a-SiO2 with an OH site density of 4.1 sites/nm², reaction O-H* + HfCp(NMe2)3 → O-Hf(C5H5)(NMe2)2* + HNMe2 (HfCp(NMe2)3 = (cyclopentadienyl)tris(dimethylamido)hafnium) at a full inhibitor layer of butylphosphonic acid (bound by BuPO3H2 + OH* → PC4H10O3* + H2O; 3.4 per nm²), A = 1.45 nm² per cell
functional: ωB97M-V//r2SCAN+rVV10
remark: not checked against measurements; one patch of a glass that a learned potential made; the separated products may be too high; the slab has a lower form
reaction energy to the fully separated products, referenced to the separated reactants: -0.09 eV

clean TiN(100) surface, reaction [C6H13S]* + MoCl5 → Cl* + [C6H13S]MoCl4 at a full inhibitor layer of hexanethiol (bound by HexSH → C6H13S* + ½ H2; 5.6 per nm²), A = 1.78 nm² per cell
functional: rev-vdW-DF2//r2SCAN+rVV10
remark: not checked against measurements
reaction energy to the fully separated products, referenced to the separated reactants: 0.41 eV

SiH2I* → SiH2* + I* on Co/Si-terminated CoSi(100)
functional: rev-vdW-DF2
remark: not checked against measurements
reaction energy for separately adsorbed reactants and products: 0.20 eV

the reaction MoO(CH2CHCHCH2)* → MoO* + CH2CHCHCH2* on Mo(110)
functional: rev-vdW-DF2
remark: this method puts whole depositions too far uphill; close to its periodic image, so may depend on the cell's size
reaction energy for separately adsorbed reactants and products: 0.51 eV

clean ruthenium (0001) surface, reaction [C4H9S]* + AlMe3 → Me* + [C4H9S]AlMe2* (AlMe3 = trimethylaluminium) at a full inhibitor layer of butanethiol (bound by BuSH → C4H9S* + ½ H2; 5.7 per nm²), less one molecule per cell,, A = 1.57 nm² per cell
functional: r2SCAN+rVV10
remark: not checked against measurements
reaction energy with the products still adsorbed, referenced to the separated reactants: -0.96 eV

a-Ta2O5 with an OH site density of 4.7 sites/nm², reaction O-H* + HfCl4 → O-HfCl3* + HCl at a full inhibitor layer of bis(dimethylamino)dimethylsilane (bound by SiMe2(NMe2)2 + H* → SiC4H12N* + C2H7N; 3.1 per nm²), A = 1.27 nm² per cell
functional: optB88-vdW//r2SCAN+rVV10
remark: not checked against measurements; one patch of a glass that a learned potential made; the separated products may be too high; the slab has a lower form
reaction energy to the fully separated products, referenced to the separated reactants: 0.90 eV

the reaction CH2* → CH* + H* on Rh(111)
functional: r2SCAN+rVV10//rev-vdW-DF2
remark: not checked against measurements; the slab's lower magnetic state isn't used
reaction energy for separately adsorbed reactants and products: -0.65 eV

CH2CHC* → CH2* + CHC* on Si-terminated PtSi(011) (b < a < c)
functional: rev-vdW-DF2
remark: not checked against measurements
reaction energy for separately adsorbed reactants and products: 0.76 eV

reaction Sc(cyclo[CCHCHCHCH])Cp2* → ScCp2* + cyclo[CCHCHCHCH]* on Al/Sc-terminated Al3Sc(111)
functional: rev-vdW-DF2
remark: this method puts whole depositions too far uphill; the surface itself rearranges
reaction energy for separately adsorbed reactants and products: 0.21 eV

SiI2OCH3* dissociation to CH3O* + SiI2* on TaSi2(10-12)-Si
functional: r2SCAN+rVV10//rev-vdW-DF2
remark: not checked against measurements
reaction energy for separately adsorbed reactants and products: -0.02 eV

elementary step RuH2(PF3)3* → RuH2(PF3)2* + PF3* on the Ru/Si-terminated (110) surface of RuSi in the CsCl structure type
functional: optB88-vdW//rev-vdW-DF2
remark: this method puts whole depositions too far uphill
reaction energy for separately adsorbed reactants and products: -0.37 eV

SiH2Cl* → SiH2* + Cl* on the Si-terminated CoSi2(111) surface
functional: optB88-vdW//rev-vdW-DF2
remark: not checked against measurements
reaction energy for separately adsorbed reactants and products: 0.08 eV